Simulation summary

Formula & System & Functional & Remark & Hafnium 4f7/2 core-electron binding energy shift (ΔCEBE) from the same level in the substrate [eV] \\
\hline
monoclinic HfO2 with a fluorinated (001) face carrying bridging fluorine at an areal density of 7.6 nm⁻² & surface Hf atom (bonded to 5 O and 2 F, and to N of the adsorbate; 1.3 Å below the adsorbate-free surface's top heavy atom) beside intact adsorbed N2H4, θ = 0.95 nm⁻² & HSE06 ΔSCF on r2SCAN+rVV10 geometries & its lab check passed, but had no case like this; one of several forms of this termination; the surface is metastable, as it has a lower form; less sure for a transition metal in a compound & 0.41 \\